formula, case, method, quadrupole coupling eQVzz/h of ⁶⁹Ga [MHz], net spin on the atom (in its Voronoi cell) [electrons]
wurtzite gallium mononitride, "B(Ga)–In(Ga) center, charge +1, spin 1/2, about C1 symmetry, nucleus: Ga with 4 N at 1.93 to 1.95 Å, 1.93 Å from the atom with the most spin, the higher in isotropic coupling's size of 2 such", r²SCAN on HSE06 geometries, 12.5, -0.006